{"formula": "orthorhombic Hf0.5Zr0.5O2(100) on amorphous SiO2", "case": "O atom (bonded to 1 Hf at 1.92 Å and 1 Zr at 1.97 Å with an angle of 118°; 2.6 Å from the defect's centre; 0.4 Å into the orthorhombic Hf0.5Zr0.5O2 from the interface) at an O vacancy (charge -2; 3.0 Å into the orthorhombic Hf0.5Zr0.5O2 from the interface) in a stack", "xc": "HSE06 ΔSCF", "remark": "atoms' shifts narrowly missed their lab check; one small model of the interface; the alloy is an ordered stand-in", "O 1s binding-energy shift relative to the defect-free orthorhombic Hf0.5Zr0.5O2 mean line [eV]": -1.45}
{"formula": "bare molybdenum (110) substrate", "case": "band of the antisymmetric C-H stretch of CH3 bonded to C (one mode per cell) at the reacting site before the step Et* + H* → C2H6 (earlier: C2H6 dissociates at a bond to H), 1.1 nm² supercell", "xc": "PBEsol", "remark": "not checked against measurements", "per-cell infrared absorption intensity for light polarized normal to the surface [km/mol]": 0.0}
{"formula": "H atom transfer from adsorbed CH2CHCH to the Al-terminated Ni2Al3(10-11) surface, leaving CHCHCH*", "xc": "harmonic transition-state theory on rev-vdW-DF2", "remark": "this method missed its lab check on barriers", "decadic logarithm of the forward rate coefficient in s⁻¹ at 200 °C": 3.0, "decadic logarithm of the forward rate coefficient in s⁻¹ at 300 °C": 4.8, "decadic logarithm of the forward rate coefficient in s⁻¹ at 400 °C": 6.1, "base-10 logarithm of the per-site reverse rate constant in s⁻¹ at 300 °C and unit coverages": 1.5}
{"formula": "Ru(0001) with a quarter monolayer of atomic oxygen adsorbed at hcp hollows in a (2×2) arrangement", "case": "C atom (bonded to H and 2 C, and to Ru of the surface; C-C 1.44 to 1.45 Å, C-surface Ru 2.40 Å) of intact adsorbed CpH, at a coverage of 0.99/nm²", "xc": "PBEsol ΔSCF on r²SCAN+rVV10 geometries", "remark": "not checked against measurements; a bond of the surface opens", "core-level C 1s binding-energy shift (relative to C bonded to H and 2 C in gaseous CpH, 1.35 and 1.46 Å from its heavy neighbours, after adding the adsorbate-free surface's work function) [eV]": -0.69}
{"formula": "bare Cu(111) slab", "case": "surface Cu atom (bonded to 9 Cu, and to N of the adsorbate; 0.2 Å above the adsorbate-free surface's top heavy atom; one of 2 alike) beside intact adsorbed Sb(NMe2)3, at a coverage of 1.14/nm²", "xc": "RPBE ΔSCF on r²SCAN+rVV10 geometries", "remark": "its lab check passed, but had no case like this", "Cu 2p3/2 BE (vs. EF, one-point calibration to experiment) [eV]": 932.56, "ΔEB(Cu 2p3/2) relative to the substrate line [eV]": -0.25}
{"formula": "EtOH adsorbed on bare monoclinic ZrO2(001)", "case": "coverage 0.93 per nm², reacted: split into C2H5O (on Zr) and H (on O), 1 O-H bond opened", "xc": "RPBE-D3//r²SCAN+rVV10", "remark": "the surface is metastable, as it has a lower form; other products may be lower", "reactive chemisorption energy, gas-phase reference (negative = exothermic) [eV]": -2.17}
{"formula": "amorphous In-Ga-Zn oxide (In:Ga:Zn = 3:1:1)", "case": "O atom (bonded to 4 In; 3.84 Å from the defect) at an O vacancy (charge 0; the missing O was bonded to 3 In and 1 Zn; nearest metals In at 1.8 Å, In at 2.1 Å, Zn at 2.4 Å, In at 2.4 Å and Ga at 2.9 Å)", "xc": "LAK on r²SCAN geometries", "remark": "such values missed their lab check; a learned potential made the glass; the sign means little, as η is near 1", "¹⁷O NMR quadrupolar coupling parameter C_Q [MHz]": -1.63}
{"formula": "ZrO2 in the tetragonal P42/nmc phase with 3.12% gallium and 3.12% vanadium substitution on the cation sublattice", "case": "fully relaxed, single Zr30GaVO64 SQS", "xc": "r²SCAN+rVV10", "remark": "this method missed its lab check", "direction-averaged clamped-strain static permittivity": 42.5, "ε_min^S (static, smallest principal value)": 19.7, "ε2^S (static, ε1^S ≤ ε2^S ≤ ε3^S, principal values)": 53.0, "maximum principal value of the clamped static dielectric tensor (constant strain)": 54.7}
{"formula": "monoclinic hafnium oxide", "sg": "P21/c, No. 14", "case": "Ba_Hf-v_O complex, charge -1, spin 1/2, on the O site with 3 Hf at a mean 2.08 Å, about C1 symmetry, nucleus: Hf with 6 O at 2.07 to 2.19 Å, with the most spin", "xc": "DD-PBE0 on HSE06 geometries", "spin density integrated over the atom's Voronoi cell [electrons]": 0.290}
{"formula": "near-interface V_Si in the Si(001)/SiO2 system, interface model 2", "case": "depth in Si = 2.7 Å, relative to interface 1", "xc": "HSE06", "remark": "one site in one model; one charge is only metastable; includes a wider rearrangement of the stack; its rebonding leaves an atom further out short of a bond; this method missed its lab check", "E(+2/+1) − EV, with EV of Si [eV]": -0.17}
{"formula": "magnesium oxide", "sg": "Fm-3m, No. 225", "case": "Ga_Mg-Li_Mg complex, charge -1, spin 1/2, about C2v symmetry, nucleus: Mg with 6 O at 2.05 to 2.11 Å, 4.23 Å from the atom with the most spin, mean of 2 alike", "xc": "r²SCAN on HSE06 geometries", "remark": "this charge is never the stable one", "²⁵Mg quadrupolar coupling constant CQ [MHz]": -2.13, "spin density integrated over the atom's Voronoi cell [electrons]": 0.009}
{"formula": "reactant complex (RC) of the silylation RhCl3(g) + Si2Cl6(g) → Rh(SiCl3)Cl2(g) + SiCl4(g)", "case": "singlet spin state", "xc": "ωB97X-D3(BJ)", "interatomic distance R(Rh-Cl) for the bond cleaved during the reaction [Å]": 2.21, "Mayer bond index of the Rh-Cl bond that the reaction cleaves": 0.94, "internuclear distance R(Si-Si) of the bond that undergoes scission [Å]": 2.33, "Mayer bond order of the silicon–silicon bond that breaks during the reaction": 0.90, "distance between the Rh and Si atoms that become bonded in the reaction [Å]": 3.57, "Rh-Si Mayer bond order (bond formed by the reaction)": 0.00}